Q: What does optB88-vdW//rev-vdW-DF2 give for the surface reaction AlH2F_ads → AlH2_ads + F_ads on single-crystal Mo(110) (remark: the same calculation in rev-vdW-DF2 missed its lab check)?
A: The forward activation barrier from the adsorbed reactant is 0.99 eV and the saddle-point energy with respect to the gaseous reactant is -1.92 eV.

Task: estimate the optB88-vdW//rev-vdW-DF2 result for the surface reaction CH3C(CH2)N_ads → CH3C(CH)N_ads + H_ads on single-crystal Co(0001) (remark: the same calculation in rev-vdW-DF2 missed its lab check).
Answer: forward activation barrier from the adsorbed reactant 0.53 eV

Q: What does optB88-vdW//rev-vdW-DF2 give for Al(CH2CHCH2)(C2H5)(ads) → Al(CH2CHCH2)(ads) + C2H5(ads) on mixed-terminated (Al/Ir) IrAl(110) (remark: the same calculation in rev-vdW-DF2 missed its lab check)?
A: The forward activation barrier from the adsorbed reactant is 0.91 eV.

Q: What does rev-vdW-DF2 give for the reaction Al(C2H5)3* → Al(C2H5)2* + C2H5* on Al-terminated Al3Ta(110) (remark: this method missed its lab check; it probably has a faster way to split; an earlier saddle may be higher; the top lies below the separated reactants or products)?
A: The forward activation barrier from the adsorbed reactant is 0.07 eV and the saddle-point energy with respect to the gaseous reactant is -1.34 eV.

Q: What does optB88-vdW//rev-vdW-DF2 give for loss of one H atom from adsorbed Ni(CH2CHCH2) to the surface, forming Ni(CH2CHCH)* and H*, on Si-terminated NiSi2(111) (remark: the same calculation in rev-vdW-DF2 missed its lab check; the barrier may be too low, as DFT didn't follow the whole path)?
A: The forward activation barrier from the adsorbed reactant is 1.90 eV.

Task: estimate the RPBE//rev-vdW-DF2 result for the elementary step *CH2NH2 → *CH2NH + *H over Sc/Si-terminated ScSi(010) (lattice parameters ordered c < a < b).
Answer: forward activation barrier from the adsorbed reactant 1.16 eV

Task: estimate the rev-vdW-DF2 result for the reaction CH2NH2* → CHNH2* + H* on Ir(111) (remark: this method missed its lab check).
Answer: forward activation barrier from the adsorbed reactant 0.51 eV

Task: estimate the rev-vdW-DF2 result for the reaction CH2CCO* → CH2C* + CO* on Rh(111) (remark: this method missed its lab check).
Answer: forward activation barrier from the adsorbed reactant 0.16 eV and saddle-point energy with respect to the gaseous reactant -2.95 eV

Task: estimate the r²SCAN+rVV10//rev-vdW-DF2 result for the reaction Mo((CH3)3CN)(N(CH3)2)* → Mo(N(CH3)2)* + (CH3)3CN* on Si-terminated hexagonal MoSi2(10-11) (remark: the same calculation in rev-vdW-DF2 missed its lab check; the saddle has no imaginary mode on a rigid slab).
Answer: forward activation barrier from the adsorbed reactant 0.40 eV

Q: What does RPBE//rev-vdW-DF2 give for *NH2NH → *NHNH + *H on Ru(0001) predosed with oxygen to 11.8 atoms nm⁻² (surface cell area 1.02 nm²)?
A: The forward activation barrier from the adsorbed reactant is 1.69 eV, the E_a,rev (from separately adsorbed products) is 0.67 eV and the change in transition-state energy from the clean surface, with both energies relative to the gas is 1.16 eV.

Task: estimate the rev-vdW-DF2 result for the reaction TiF* → Ti* + F* on Si/Ti-terminated C54-TiSi2(131) (axes a < b < c) (remark: this method missed its lab check).
Answer: forward activation barrier from the adsorbed reactant 1.24 eV

Task: estimate the RPBE//rev-vdW-DF2 result for the reaction AlI* → Al* + I* on Al-terminated θ-CuAl2(001).
Answer: forward activation barrier from the adsorbed reactant 0.09 eV and saddle-point energy with respect to the gaseous reactant -1.42 eV

Task: estimate the RPBE//rev-vdW-DF2 result for Al(CH3)2Cl* → Al(CH3)Cl* + CH3* on Al-terminated RuAl(100).
Answer: forward activation barrier from the adsorbed reactant 0.79 eV and saddle-point energy with respect to the gaseous reactant -0.10 eV

Q: What does RPBE//rev-vdW-DF2 give for C2H2* → 2 CH* on Si-terminated TaSi2(10-12)?
A: The forward activation barrier from the adsorbed reactant is 0.89 eV and the saddle-point energy with respect to the gaseous reactant is -1.09 eV.

Q: What does r²SCAN+rVV10//rev-vdW-DF2 give for the reaction iPr-amd* → CH3CH(CH2)NC(CH3)NCH(CH3)CH3* + H* on Al/Ni-terminated NiAl(110) (iPr-amd: N,N'-diisopropylacetamidinate) (remark: the same calculation in rev-vdW-DF2 missed its lab check)?
A: The forward activation barrier from the adsorbed reactant is 1.14 eV.

Task: estimate the rev-vdW-DF2 result for CCN* → CN* + C* on Co/Si-terminated CoSi(100) (remark: this method missed its lab check).
Answer: forward activation barrier from the adsorbed reactant 1.71 eV

Q: What does RPBE//rev-vdW-DF2 give for the reaction AlH2(Cp)* → AlH(Cp)* + H* on Al/Rh-terminated RhAl(110)?
A: The forward activation barrier from the adsorbed reactant is 0.06 eV and the saddle-point energy with respect to the gaseous reactant is -1.73 eV.

Q: What does r²SCAN+rVV10//rev-vdW-DF2 give for the reaction MoH* → Mo* + H* on Mo/N-terminated β-Mo2N(001) (remark: the same calculation in rev-vdW-DF2 missed its lab check)?
A: The forward activation barrier from the adsorbed reactant is 0.40 eV.

Task: estimate the r²SCAN+rVV10//rev-vdW-DF2 result for loss of one H atom from adsorbed CH2OH to the surface, forming HCHO* and H*, on Si-terminated Mo3Si(110) (remark: the same calculation in rev-vdW-DF2 missed its lab check).
Answer: forward activation barrier from the adsorbed reactant 0.90 eV

Task: estimate the rev-vdW-DF2 result for the dissociation of adsorbed Co(CH2CHCH2) into adsorbed Co and adsorbed CH2CHCH2 on the mixed Al/Co-terminated CoAl(110) surface (remark: this method missed its lab check; the program warned about an electronic state; the saddle has no imaginary mode on a rigid slab).
Answer: forward activation barrier from the adsorbed reactant 0.65 eV

Task: estimate the RPBE//rev-vdW-DF2 result for the reaction W(C2H4)Br* → W(C2H4)* + Br* on W(110).
Answer: forward activation barrier from the adsorbed reactant 0.59 eV

Task: estimate the rev-vdW-DF2 result for the reaction Ti(N(CH3)2)3(Cp)* → Ti(cyclo[CCHCHCHCH])(N(CH3)2)3* + H* on N/Ti-terminated TiN(100) (remark: this method missed its lab check).
Answer: forward activation barrier from the adsorbed reactant 0.76 eV and saddle-point energy with respect to the gaseous reactant -0.12 eV

Task: estimate the r²SCAN+rVV10//rev-vdW-DF2 result for the elementary step C2H6* → 2CH3* on silicon-terminated PtSi(011) (indexed with b < a < c) (remark: the same calculation in rev-vdW-DF2 missed its lab check).
Answer: forward activation barrier from the adsorbed reactant 1.79 eV and saddle-point energy with respect to the gaseous reactant 1.53 eV